First-principles data

formula, space group, system, functional, remark, result
Re on Hf's site beside a vacancy of S in free-standing monolayer 1T-HfS2, -, -, r2SCAN+rVV10, such values missed their lab check, transition level above valence band (+2/+1) 0.60 eV; transition level below conduction band (+2/+1) 1.03 eV; transition level relative to the vacuum level (+2/+1) -6.11 eV; transition level above valence band (+1/0) 0.94 eV; transition level below conduction band (+1/0) 0.69 eV; transition level relative to the vacuum level (+1/0) -5.77 eV
polar o-ZrO2 with 18.8% of the cations replaced by Sn, -, "stress-free, one quasi-random Zr26Sn6O64 cell, single domain, axis 1 the long one and 3 along the polarization as counted from fluorite", HSE06 hybrid DFT, "not checked against measurements; uncertain, as one strain is very soft", piezoelectric constant d33 -7.2 pm/V; piezoelectric constant d31 -31.5 pm/V; piezoelectric constant d32 0.5 pm/V; piezoelectric constant d15 -19.0 pm/V; piezoelectric constant d24 4.2 pm/V
non-crystalline InGaZnO4, -, "O atom (bonded to 2 In, 1 Ga and 1 Zn; 2.50 Å from the defect) at an O vacancy holding two H (charge +2; as one H on metal and a hydroxyl; the missing O was bonded to 2 In, 1 Ga and 1 Zn; nearest metals Ga at 2.0 Å, In at 2.2 Å, Zn at 2.5 Å, In at 2.5 Å and Zn at 3.2 Å)", HSE06 on r2SCAN geometries, such values missed their lab check; a learned potential made the glass, quadrupole coupling C_Q of ¹⁷O -2.43 MHz
ordered Hf0.5Zr0.5O2, "Pc, No. 7", "Fe interstitial, an ordered alloy, in the lowest form on its migration path", DFT (PBEsol), a rival form or path lies close; not checked against measurements, "relaxation volume (charge +3, Fermi level at the valence band top) 14.0 Å³; relaxation volume (charge +3, Fermi level at the conduction band bottom) 20.7 Å³"
layer of (001)-oriented m-HfO2 with an amorphous SiO2 underlayer, -, Si atom (bonded to 4 O at 1.58 to 1.81 Å; 2.2 Å from the defect's centre; 4.0 Å into the amorphous SiO2 from the interface) at an O vacancy (charge +2; 3.5 Å into the amorphous SiO2 from the interface) in a stack, HSE06 hybrid DFT, one small model of the interface; includes a wider rearrangement of the stack; atoms move off their sites, intrinsic-atomic-orbital (IAO) charge of Si (ground state) 1.83 e
amorphous SiO2 surface with an OH density of 4.1 nm⁻², -, "dimethylbis(methylcyclopentadienyl)hafnium adsorbed on a full inhibitor layer of (dimethylamino)trimethylsilane (bound by SiMe3(NMe2) + H* → SiC3H9* + C2H7N; 2.8 per nm²), 1.45 nm² cell, gas at 10 Pa", transition-state theory on optB88-vdW//r2SCAN+rVV10, not checked against measurements; one patch of a glass that a learned potential made; the slab has a lower form; with estimated vibrations, "log10 of the equilibrium fractional coverage by the intact molecule, ignoring reactions (250 °C) -6.9"
Si2N2O, "Cmc2_1, No. 36", "B substituting for Si, in its lowest form at each charge", DD-r2SCAN, the supercell may bias an open shell's anisotropy; not checked against measurements, "slope of the formation energy with tensile biaxial strain in the (001) plane (charge +1, Fermi level at the valence band top) 205 meV/%; slope of the formation energy with tensile strain under uniaxial stress along [100] (charge +1, Fermi level at the valence band top) 98 meV/%"
amorphous TiO2 surface with an OH density of 4.1 nm⁻², -, "aniline adsorbed, 1.46 nm² cell", rev-vdW-DF2//r2SCAN+rVV10, not checked against measurements; one patch of a glass that a learned potential made, molecular adsorption energy (negative if bound) -1.12 eV
diamond cubic Si, "Fd-3m, No. 227", "Nb interstitial, charge +1, spin 1, about C3v symmetry, nucleus: Si with 4 Si at 2.35 to 2.44 Å and 1 Nb at 2.75 Å, 2.75 Å from the atom with the most spin, mean of 3 alike", PBEsol on HSE06 geometries, sensitive to the k-mesh, net spin on the atom (in its Voronoi cell) 0.089 electrons
Al(N(CH3)2)Cl(ads) on IrAl(110) (Al/Ir-terminated), -, -, RPBE//rev-vdW-DF2, the same calculation in rev-vdW-DF2 missed its lab check, "formation energy (against Al(s), CH4(g), NH3(g), HCl(g) and H2(g)) -0.64 eV"
monoclinic ZrO2, "P2_1/c, No. 14", "Hg substituting for Zr, net spin 1 μB at charge -1 and 0 μB at charge -2", HSE06 + one-dimensional multiphonon theory, "one charge is never the lowest (negative U); the host also self-traps holes; from an extrapolated curve; other routes probably dominate; near or past the s-wave limit, so it only shows fast capture; depends on where the coupling is taken; such values missed their lab check badly, and real capture can be far faster", direct multiphonon capture cross-section at 300 K (hole capture at charge -2) 8.9e-15 cm²; direct multiphonon capture cross-section at 150 K (hole capture at charge -2) 1.1e-14 cm²; direct multiphonon capture cross-section at 450 K (hole capture at charge -2) 9.5e-15 cm²; direct multiphonon capture coefficient at 300 K (hole capture at charge -2) 5.7e-08 cm³/s; activation energy of the capture cross-section near 300 K (hole capture at charge -2) 0.00 eV
unpassivated GaN(10-10) surface, -, "etch step *NH2 + *NH → *N + NH3(g) (NH3 forming from NH2 and a neighbouring NH; once the site has reacted with 3 HF), 0.99 nm² cell", r2SCAN+rVV10, not checked against measurements; the initial surface may have a lower form, activation barrier 3.15 eV; reverse barrier (from the adsorbed products) 0.66 eV
wurtzite ZnO, P63mc, C on Zn's site, r2SCAN meta-GGA, -, "distance from the C atom to its nearest neighbour, O (charge +2) 1.31 Å; displacement of the C atom from the lattice site (charge +2) 0.59 Å"
gas-phase reaction Ca(iPr-amd)2 → Ca(iPr-amd) + iPr-amd, -, "iPr-amd: N,N'-diisopropylacetamidinato", r2SCAN-D4//PBE0-D3(BJ), not checked against measurements, bond dissociation enthalpy at 298 K 407.3 kJ/mol
gas-phase reaction Si(CH3)3(N(CH3)2) → Si(CH2)(CH3)(N(CH3)2) + CH4, -, -, r2SCAN-D4//PBE0-D3(BJ), the same calculation in ωB97M-V missed its lab check on main-group barriers, activation enthalpy at 298 K (one step) 327.7 kJ/mol
decomposition of adsorbed CNC to adsorbed CN and adsorbed atomic carbon on the Co(0001) surface, -, -, r2SCAN+rVV10//rev-vdW-DF2, the same calculation in rev-vdW-DF2 missed its lab check, activation barrier from the adsorbed reactant 0.47 eV